First-principles data

## benzotriazole adsorbed on amorphous SiO2 with 2.1 OSiMe3 and 2.1 OH per nm², intact molecule, surface coverage 0.69 nm^-2
r2SCAN+rVV10 results
remark: not checked against measurements; distant slab atoms move, so it may depend on the cell's size; one small patch, and a learned potential made the glass; the surface is metastable, as it has a lower form
adsorbate binding energy E$_{b}$ (more negative = stronger binding): -0.89 eV

## SiF2 adsorbed on Ru(0001), with a full layer of H in fcc hollows, coverage 0.99 per nm², intact
rev-vdW-DF2 results
remark: not checked against measurements; a bond of the surface opens
adsorbate binding energy E$_{b}$ (more negative = stronger binding): -1.88 eV

## RuO$_{4}$ on Mo(110) with one threefold-hollow O per two surface Mo atoms in a (2×1) arrangement, intact molecule, surface coverage 0.89 nm^-2
r2SCAN+rVV10 results
remark: not checked against measurements; partly dissociated, with a bond stretched by over 18%; at best metastable, as a reacted form is lower in r2SCAN+rVV10; a bond of the surface opens
adsorbate binding energy E$_{b}$ (more negative = stronger binding): -6.68 eV

## InCl3 adsorbed on hydroxylated α-Al2O3(0001), with 15.3 bridging OH per nm², coverage 0.73 per nm², intact
HSE06-D3//r2SCAN+rVV10 results
remark: not checked against measurements; counts from the monomer, though the vapour can be largely dimers
adsorbate binding energy E$_{b}$ (more negative = stronger binding): -2.62 eV

## ZnEt2 adsorbed on amorphous HfO2 with 6.7 OH per nm², intact molecule, surface coverage 0.84 nm^-2
ωB97M-V//r2SCAN+rVV10 results
remark: not checked against measurements; one small patch, and a learned potential made the glass
adsorbate binding energy E$_{b}$ (more negative = stronger binding): -1.09 eV

## CO adsorbed on Si(100)-(2×1), with one NH2 and one H on each dimer, and every NH2 on the same side of the row, coverage 0.85 per nm², intact
HSE06-D3//r2SCAN+rVV10 results
remark: not checked against measurements; at best metastable, as a reacted form is lower in r2SCAN+rVV10
adsorbate binding energy E$_{b}$ (more negative = stronger binding): -0.18 eV

## Hhfac adsorbed on Ir(111), Hhfac: hexafluoroacetylacetone (enol)
RPBE//rev-vdW-DF2 results
remark: the same calculation in rev-vdW-DF2 missed its lab check
adsorption energy ΔE$_{ads}$ (exothermic negative): 0.38 eV
formation energy relative to H$_{2}$O(g), CH$_{4}$(g), HF(g) and H$_{2}$(g): 11.71 eV

## SiCl$_{4}$ on non-crystalline Si$_{3}$N$_{4}$ with surface densities of 4.3 NH$_{2}$ and 4.3 NH per nm², intact molecule, surface coverage 0.86 nm^-2
RPA+rSE@PBEsol//r2SCAN+rVV10 results
remark: not checked against measurements; one small patch, and a learned potential made the glass; the surface is metastable, as it has a lower form; a bond of the surface opens
adsorbate binding energy E$_{b}$ (more negative = stronger binding): -0.89 eV